Calculated properties

Q: What does MN12-SX give for selenium on the oxygen site in 3R-CuLaO2 (1/16 substitution)?
A: The calculated largest spacing between adjacent energy levels near the Fermi level is 3.375 eV and the calculated electronic gap between occupied and empty levels is 3.375 eV.

Task: estimate the r2SCAN meta-GGA result for selenium on the magnesium site in MgO3V (Cmcm) (1/8 substitution).
Answer: calculated largest spacing between adjacent energy levels near the Fermi level 0.594 eV and calculated electronic gap between occupied and empty levels 0.082 eV